Computed values

Within r2SCAN-D4//ωB97X-D3(BJ), the gas-phase dissociation ZrCpH → ZrH + Cp (remark: not checked against measurements; a ground state's spin is unsure) is found to have a BDE at 0 K of 4.46 eV.
Within B2GP-PLYP-D3(BJ)//ωB97X-D3(BJ), the gas-phase dissociation IrCp(C2Me2) → Ir(C2Me2) + Cp (C2Me2: 2-butyne) (remark: not checked against measurements) is found to have a BDE at 0 K of 5.07 eV.
Within CCSD(T)//ωB97X-D3(BJ), the gas-phase dissociation Me2CO → CH3CO + CH3 (parent molecule: acetone) (remark: not checked against measurements) is found to have a BDE at 0 K of 3.56 eV.
the gas-phase bond fission of CFClBr yielding CFCl + Br was studied in B2GP-PLYP-D3(BJ)//ωB97X-D3(BJ) (remark: not checked against measurements), where its BDE at 0 K equals 1.91 eV.
Within ωB97M-V//ωB97X-D3(BJ), the gas-phase bond fission of HOBr yielding OH + Br (remark: not checked against measurements) is found to have a BDE at 0 K of 2.03 eV.
Within B2GP-PLYP-D3(BJ)//ωB97X-D3(BJ), the gas-phase dissociation Rh(OH)2 → Rh(OH) + OH (remark: not checked against measurements) is found to have a BDE at 0 K of 3.30 eV.
the gas-phase dissociation InH2(NHMe) → InH2 + NHMe was studied in PBE0-D3(BJ)//ωB97X-D3(BJ) (remark: not checked against measurements), where its BDE at 0 K equals 2.82 eV.
the gas-phase bond fission of ZrF(OH) yielding Zr(OH) + F was studied in ωB97M-V//ωB97X-D3(BJ) (remark: not checked against measurements; a ground state's spin is unsure), where its BDE at 0 K equals 6.57 eV.